Simulation summary

formula; space group; functional; calculated least direct gap with spin-orbit coupling [eV]
zinc tungstate; C2/c; r²SCAN+rVV10; 3.87